Calculations on Nb2CrB2 in P4/mbm with r2SCAN yield a volume of 11 Å³/atom.